Simulation summary

glassy Si₃₄Se₆₆ | r²SCAN+rVV10 (remark: a learned potential made the glass) | density ρ: 3.23 g/cm3